DFT results

With r2SCAN+rVV10, we obtain for a slab model of the tetragonal Hf$_{0.5}$Zr$_{0.5}$O$_2$ (110) surface (P42/nmc, free-standing, 6 cation layers) (indexed on a 3.6 × 3.6 × 5.2 Å cell, Hf and Zr in alternate planes, with 1 H2O taken up on each face per 26 Å² cell) (remark: not checked against measurements; it may have no barrier to the lower form; only metastable) a diagonal component of the surface stress tensor along the 5.06 Å cell edge (tension positive) of -0.05 N/m, a surface stress σ$_s$ perpendicular to the 5.06 Å cell vector (negative if compressive) of 1.41 N/m and an absolute off-diagonal component of the surface stress tensor, with one axis along the 5.06 Å cell edge of 0.40 N/m.